Task: estimate the r2SCAN+U+rVV10 result for GeW2O7 (P-1, No. 2).
Answer: crystallographic density Dx 7.37 g cm⁻³, energy above the convex hull of competing phases 63 meV per atom and N(EF) 0.04 per eV per atom